Computed values

cubic Ba2SnBiO6 (space group Fm-3m); DFT (PBEsol); mean density of states in a window of roughly ±0.2 eV centred on E_F: 0.110 states/eV per atom; Voigt–Reuss–Hill shear modulus: 75.48 GPa; Young's modulus E in the Hill approximation: 190.3 GPa; C11: 261.5 GPa; C12: 68.18 GPa; C44: 63.93 GPa
CaAg4P2 (space group Cmmm), +1.6% biaxial strain in the (001) plane, other dimensions held; HSE06 hybrid DFT; mean density of states in a window of roughly ±0.2 eV centred on E_F: 0.201 states/eV per atom; total energy per atom referenced to zero strain: 5.436 meV per atom; mean in-plane stress σ_∥ (positive = tensile): 2.763 GPa
orthorhombic TaRuAgCu (space group Pmmm); DFT (PBEsol); mean density of states in a window of roughly ±0.2 eV centred on E_F: 0.737 states/eV per atom; average v_F: 3.326 10⁵ m/s; Voigt–Reuss–Hill shear modulus: 58.85 GPa; Young's modulus E in the Hill approximation: 161.4 GPa; directionally averaged bare plasma frequency: 4.565 eV; direction-averaged ρλ: 10.38 10⁻¹⁶ Ω m²
tetragonal Ba4MgIn (space group P4/mmm); LAK (remark: doubtful); mean density of states in a window of roughly ±0.2 eV centred on E_F: 0.778 states/eV per atom
rhombohedral HfCuPd3Zn (space group R3m); DFT-LDA; mean density of states in a window of roughly ±0.2 eV centred on E_F: 0.509 states/eV per atom
orthorhombic SbO2At (space group Cmcm), +2% biaxial strain in the (001) plane; rVV10; mean density of states in a window of roughly ±0.2 eV centred on E_F: 0.560 states/eV per atom; total energy per atom referenced to zero strain: 6.837 meV per atom; mean in-plane stress σ_∥ (positive = tensile): 2.490 GPa
IrPtCu2 (space group P4mm); DFT-LDA; mean density of states in a window of roughly ±0.2 eV centred on E_F: 0.950 states/eV per atom; average v_F: 3.294 10⁵ m/s
Sc3Ni2Zn (space group P4/mmm); DFT-LDA; mean density of states in a window of roughly ±0.2 eV centred on E_F: 0.723 states/eV per atom
TaNbRuN3 (space group Amm2); r2SCAN meta-GGA; mean density of states in a window of roughly ±0.2 eV centred on E_F: 0.268 states/eV per atom; directionally averaged bare plasma frequency: 3.307 eV; direction-averaged ρλ: 21.35 10⁻¹⁶ Ω m²
BaLa (space group P-3m1); DFT (PBEsol); mean density of states in a window of roughly ±0.2 eV centred on E_F: 1.732 states/eV per atom; Voigt–Reuss–Hill shear modulus: 7.64 GPa; Young's modulus E in the Hill approximation: 19.65 GPa; C11: 28.12 GPa; C12: 11.74 GPa; C13: 6.18 GPa
orthorhombic Zr2CB (space group Pmma); r2SCAN meta-GGA; mean density of states in a window of roughly ±0.2 eV centred on E_F: 0.366 states/eV per atom
orthorhombic MoIr (space group Cmmm); r2SCAN meta-GGA; mean density of states in a window of roughly ±0.2 eV centred on E_F: 0.815 states/eV per atom; average v_F: 3.877 10⁵ m/s